Calculated properties

Formula; Symmetry; Case; Theory; Remark; Result
C; Fd-3m; substitutional N solute on the C site at a coherent (111) twin boundary, net charge 0, dopant plus its carrier, as at high doping levels; HSE06 on r2SCAN geometries; not checked against measurements; "segregation energy (on the site nearest the fault plane, negative if bound) -0.059 eV; segregation energy (on the lowest site near the fault, negative if bound) -0.119 eV"
oxygen on the nitrogen site in freestanding monolayer h-BN; -; -; dielectric-dependent range-separated hybrid r2SCAN; "the conduction band edge is a weakly bound state; such values missed their lab check"; transition level below conduction band (+1/0) 2.55 eV
a free-standing (001) film of 6 cation layers cut from polar orthorhombic (Pca21) Hf0.5Zr0.5O2; -; polar axis c, Hf and Zr in alternate planes, with 1 × (O replaced by NH) on each face per 26 Å² cell, faces named by its polarization as cut; r2SCAN on r2SCAN+rVV10 geometries; not checked against measurements; energy of the crystal that it was cut from relative to the bulk monoclinic (P21/c) phase 55.3 meV per cation
pristine monoclinic HfO2(001); -; etch step SF6(g) → 2 F (each on 2 Hf) + SF4 (on 1 O) (SF6 breaking its S-F bond), 1.06 nm² surface cell; transition-state theory on r2SCAN+rVV10; "not checked against measurements; the surface is metastable, as it has a lower form"; "log10 of the rate of crossing the barrier in s⁻¹ (from the gas at 1 Torr, per free site, 25 °C) -7.3; log10 of the rate of crossing the barrier in s⁻¹ (from the gas at 1 Torr, per free site, 250 °C) -2.7; log10 of the rate of crossing the barrier in s⁻¹ (from the gas at 1 Torr, per free site, 600 °C) 0.1; log10 of the rate constant of crossing the barrier in s⁻¹ (from the adsorbed state, 25 °C) -3.6; log10 of the rate constant of crossing the barrier in s⁻¹ (from the adsorbed state, 250 °C) 3.9; log10 of the rate constant of crossing the barrier in s⁻¹ (from the adsorbed state, 600 °C) 8.0"
methyl-functionalized amorphous SiO2 (model of SiOCH) with 2.8 Si-CH3/nm² and 1.4 OH/nm²; -; "H2 adsorbed on a full inhibitor layer of bis(dimethylamino)dimethylsilane (bound by SiMe2(NMe2)2 + H* → SiC4H12N* + C2H7N; 0.7 per nm²), 1.45 nm² supercell"; transition-state theory on r2SCAN+rVV10; "this method missed its lab check on layers' densities and losses; one patch of a glass that a learned potential made; the slab may have a lower form"; "log10 of the prefactor of molecular desorption in s⁻¹ (250 °C) 12.5; log10 of the rate constant of molecular desorption in s⁻¹ (150 °C) 12.9; log10 of the rate constant of molecular desorption in s⁻¹ (250 °C) 12.9; log10 of the rate constant of molecular desorption in s⁻¹ (350 °C) 12.8; log10 of the rate constant of molecular desorption in s⁻¹ (450 °C) 12.7"
wurtzite AlN with 8.33% Zn and 8.33% Si on the cation sublattice; -; (0001) epitaxial film, -1% biaxial strain, alloy modeled by one Al40Zn4Si4N48 SQS, polarization reversal of 48 formula units along the lowest path found without constraints; r2SCAN+rVV10; -; "volume per cation site (at the transition state) 20.83 Å³; c/a ratio (at the transition state) 1.663; computed band gap (at the transition state) 3.64 eV"
beta-Si3N4; -; point defect Pt_Si, net magnetization 0 μB (q = -2), 1 μB (q = -3); r2SCAN; the spin is unsure; "mass-weighted displacement ΔQ between the charge states (-2/-3) 4.72 amu^½ Å; largest displacement of an atom between the charge states (-2/-3) 0.61 Å"
the gas-phase dissociative ionization e⁻ + LaH(NHMe)2 → La(NHMe)2⁺ (rearranged) + H + 2 e⁻; -; -; B2GP-PLYP-D3(BJ)//ωB97X-D3(BJ); not checked against measurements; thermochemical threshold energy at 0 K 7.46 eV
cubic rocksalt (B1) GaN with 8.33% erbium substitution on the cation sublattice; -; zero stress, one Ga44Er4N48 special quasirandom structure (SQS); r2SCAN+rVV10; not checked against measurements; lattice constant a 4.277 Å
In + Cs system (two neutral atoms in free space); -; lowest of the calculated electronic states; scalar-relativistic r2SCAN; -; "highest occupied orbital energy (0.8 Å apart) -3.28 eV; highest occupied orbital energy (0.9 Å apart) -2.46 eV; highest occupied orbital energy (1 Å apart) -2.87 eV; highest occupied orbital energy (1.1 Å apart) -3.14 eV; highest occupied orbital energy (1.2 Å apart) -3.30 eV; highest occupied orbital energy (1.3 Å apart) -3.37 eV"
gas-phase DEA pathway of AlH2(SH) with AlH2⁻ as the ionic fragment and SH as the neutral fragment; -; -; PBE0-D3(BJ)//ωB97X-D3(BJ); not checked against measurements; thermochemical threshold energy at 0 K 3.01 eV
SiO2 on relaxed Si0.25Ge0.75(001); -; "Ge atom (bonded to 1 Si at 2.40 Å and 3 Ge at 2.44 to 2.45 Å; 9.0 Å into the Si0.25Ge0.75 from the interface) in a stack"; HSE06; "one small model of the interface; the alloy is an ordered stand-in"; intrinsic-atomic-orbital (IAO) charge of Ge (ground state) -0.02 e
SiF2CH3* → CH3* + SiF2* on Si-terminated NbSi2(10-12); -; -; optB88-vdW//rev-vdW-DF2; the same calculation in rev-vdW-DF2 missed its lab check; activation barrier from the adsorbed reactant 0.96 eV
surface reaction CCHCH(O)CH2CC* + O* ⟶ CCCH2CH(O)CC* + OH* on the W(110) slab; -; -; r2SCAN+rVV10//rev-vdW-DF2; the same calculation in rev-vdW-DF2 missed its lab check; activation barrier from the separately adsorbed reactants 2.04 eV
homoepitaxial Cu adatom at a close-packed step of Cu(100), Ni solute atoms sitting in every other site of the step edge; -; -; PBEsol; "the same calculation in r2SCAN+rVV10 missed its lab check on barriers; the added element's arrangement is assumed"; "hopping barrier on the upper terrace 0.633 eV; hopping barrier along the step's foot 0.396 eV; barrier for descending the step by a hop, from its upper edge 0.813 eV; Ehrlich-Schwoebel barrier by a hop (descent saddle less terrace saddle) 0.087 eV; barrier for descending the step by exchange, from its upper edge 0.673 eV; Ehrlich-Schwoebel barrier by exchange (descent saddle less terrace saddle) -0.053 eV"
single hafnium adatom on suspended monolayer InSe without defects; -; relaxed adsorbed position, 64 atoms per periodic cell of the sheet; HSE06+rVV10 on r2SCAN+rVV10 geometries; -; "highest filled level relative to the vacuum (on the atom's side) -5.70 eV; lowest empty level relative to the vacuum (on the atom's side) -4.12 eV"